DFT results

r2SCAN+rVV10 predicts that the band of the Ge-H stretch of GeH bonded to three Ge (2 modes per cell) at the reacting site before the step SiH3* → SiH* + H2(g) (at two bonded surface atoms (Ge-SiH3 and Ge-H)) on Ge(110) surface with all other sites capped by H (lateral cell size 1.4 nm²) has a harmonic band position averaged over modes with intensities as weights of 2060 1/cm, an anharmonic wavenumber ν̃_anh (Morse approximation) of 1979 1/cm and a harmonic vibrational frequency upon H-to-D isotopic substitution of 1466 1/cm.
r2SCAN gives a substitutional aluminum impurity at the gallium site neighboring the nitrogen self-interstitial in α-GaN (charge -1, C1 symmetry, local vibrational mode: the 2nd highest of 8) a wave number within the harmonic approximation of 805 1/cm and a harmonic wavenumber after ¹⁴N → ¹⁵N isotopic substitution at the defect N atom of 795 1/cm.